Calculated properties

Compound  Symmetry  System  Theory  Result
LaHf2Ir2 intermetallic  #139  -  DFT-r2SCAN  E_f -0.90 eV atom⁻¹
Zr20Cd7Ga5N12 (zirconium cadmium gallium nitride)  #156  (0001) surface plane  DFT-r2SCAN  surface energy per unit area 0.82 J/m²
NaCu5S3 (sodium copper sulfide)  #63  element: Cu, temperature: 600, vacancies: 0  PET-MAD corrected by r2SCAN, by classical dynamics  log D_tr (or upper bound) for Cu in the ideal lattice at T = 600 K -5.24 log₁₀ of cm²/s; log σ_ion (or upper bound) for Cu in the ideal lattice from DFT-corrected MLIP MD at T = 600 K 0.09 S/cm; Cu diffusion activation energy E_a (pristine crystal, MD with a DFT-corrected MLIP) 0.16 eV
beta-CN2Sr  -  (01-12) surface plane  r2SCAN+rVV10  surface energy per unit area 0.51 J/m²
HfZr2S6 (hafnium zirconium sulfide)  #162  -  r2SCAN+rVV10  V/N 22.7 Å3/atom
Tl2CaTe2  P-3m1  -  r2SCAN+rVV10  E_f -0.93 eV atom⁻¹
BiSbTe3  #10  -  optB86b-vdW  V/N 33.7 Å3/atom
Hf4GaC3 (hafnium gallium carbide)  #166  -  a learned potential, on slabs that it relaxed and DFT didn't  average surface energy of the equilibrium crystal shape from slabs relaxed with a machine-learned potential rather than DFT 2.08 J/m²; area fraction of the dominant facet family in the Wulff shape (MLIP-relaxed slabs, no DFT relaxation) 79 %; equilibrium morphology flatness from MLFF-optimised slabs without DFT re-optimisation 1.05; equilibrium crystal shape (ECS) elongation from MLFF-relaxed slabs without DFT relaxation 1; sphericity of the equilibrium crystal shape from slabs relaxed with a machine-learning potential rather than DFT 0.85
Cd2Cu2In2LiS8Tl  #25  -  r2SCAN+rVV10  density ρ 4.83 g/cm³; energy above the lowest-energy combination of other phases 41 meV per atom; cohesive energy (E_coh) 3.49 eV atom⁻¹
Ge3O8Pt  #113  -  an optimally tuned hybrid with spin-orbit coupling  calculated band gap 3.94 eV
AgNbO4  P-1  -  DFT-r2SCAN  calculated band gap 0.82 eV
GaInS2Se  #164  -  DFT-HSE06  calculated smallest direct band-gap energy E_g,dir 1.98 eV